DFT results

Calculations on the O self-interstitial paired with a C dopant on an Al site in alpha-Al<sub>2</sub>O<sub>3</sub> (R-3c) (charge +2, spin 1/2, about C1 symmetry, nucleus: O with 4 Al at 1.84 to 2.10 Å, 2.27 Å from the atom with the most spin) with HSE06 yield a principal ¹⁷O hyperfine value (smallest in size) of -10.4 MHz, a principal ¹⁷O hyperfine value (middle in size) of -10.5 MHz, a principal ¹⁷O hyperfine value (largest in size) of -56.9 MHz and a core-polarization part of the isotropic ¹⁷O hyperfine coupling of 12.4 MHz.
Calculations on the gas-phase dissociative electron attachment e⁻ + Hf(EtCp)(NMe2) → Hf(EtCp)⁻ + NMe2 with ωB97M-V//ωB97X-D3(BJ) (remark: not checked against measurements; spin-contaminated; a ground state's spin is unsure) yield a thermochemical threshold energy at 0 K of 3.64 eV.
Calculations on gaseous BiH⁺ (doublet, cation of: bismuth monohydride) with ωB97X-D3(BJ) yield a Bi-H distance of 1.773 Å.
With HSE06 (partly with r²SCAN force constants) + T-matrix and Boltzmann transport, we obtain for a C dopant on a Zr site in monoclinic ZrO<sub>2</sub> (P2<sub>1</sub>/c) (uncharged, C shifted off its lattice site, akin to an interstitial next to a vacancy, mean over directions) (remark: the same calculation in r2SCAN missed its lab check; the host's anharmonic force constants fit less well than usual) a threshold defect concentration (lowering the lattice thermal conductivity at 300 K by 10%) of 3e+19 cm⁻³ and a threshold defect concentration (lowering the lattice thermal conductivity at 300 K by 50%) of 4.6e+20 cm⁻³.